DFT results

crystal, space group, theory, remark, result
PaIn₃Y₃Se₈, "R3̄m, rhombohedral", r2SCAN+rVV10, -, net magnetic moment μ 0.00 μB per atom
C₂₉H₃₂N₄O₄, "I4̄, tetragonal", r2SCAN+rVV10, -, conduction-band effective mass 9.90 m_0
ZrPdCuAl, P-6m2, r²SCAN, "metallic, and in good metals electrons carry most of the heat", K/μ 2.40; longitudinal sound velocity vL 5.58 km s⁻¹; transverse speed of sound 2.89 km s⁻¹; average speed of sound 3.23 km s⁻¹; Debye characteristic temperature 380 K; lower limit of lattice thermal conductivity 0.98 W m-1 K-1
RhPtO₄, "P2/m, monoclinic", r²SCAN, -, modulus of rigidity (G) 97.3 GPa; Young's modulus 256 GPa; lateral contraction ratio ν 0.31; mass per unit volume 9.48 g/cm3; hydrostatic bulk modulus 222 GPa; universal anisotropy factor AU 2.5
Sc3S2, R-3m, r²SCAN, -, modulus of rigidity (G) 48.4 GPa; Young's modulus 123 GPa; lateral contraction ratio ν 0.27; mass per unit volume 3.38 g/cm3; hydrostatic bulk modulus 88.5 GPa; universal anisotropy factor AU 1.1
Gd₃CeS₆, "P2₁/m, monoclinic", r²SCAN, -, minimum gadolinium–sulfur bond distance d_min 2.70 angstrom; minimum cerium–sulfur bond distance d_min 2.92 angstrom
Co₈W, "I4/mmm, tetragonal", r²SCAN, -, absorption cross section per unit volume of a small sphere in water from 400 to 700 nm 9.9 μm²/μm³; absorption cross section per unit volume of a small sphere in water from 700 to 1350 nm 3.7 μm²/μm³
Sn₂Ru₂La₃, "Immm, orthorhombic", r²SCAN, -, unscreened Drude plasma frequency ħω_p 2.22 eV; minimum Drude plasma frequency over polarization directions 1.82 eV; lowest plasmon energy 12.77 eV; αs (opaque sample) 49 %; visible light transmittance of a 10 nm film 30 %; width of the photon-energy range with hyperbolic dispersion 0.00 eV
La₃SbSe₂, "Immm, orthorhombic", r2SCAN+rVV10, -, EF-referenced center of mass of the occupied Sb 5p partial DOS -2.57 eV; number of electrons in occupied 4p states per Se atom 4.5; EF-referenced center of mass of the occupied Se 4p partial DOS -4.33 eV
C₁₁H₁₃N₂O₅PZn, "P2₁, monoclinic", r2SCAN+rVV10, -, minimum phosphorus–oxygen bond distance d_min 1.52 angstrom; minimum zinc–oxygen bond distance d_min 1.93 angstrom
In₂AgF₇, "R3̄m, rhombohedral", r²SCAN, -, conduction-band effective mass 0.43 m_0
PbRbClF₂, "Cmcm, orthorhombic", HSE06, -, computed bandgap energy 5.48 eV